LDA run on Zn2LiNaRb2O4 (Cm) (remark: doubtful: it includes the strain energy of another functional's geometry) finished: energy relative to the composition-weighted average of RbLiZnO2 and RbNaZnO2 in their C2/m forms = 19.89 meV per atom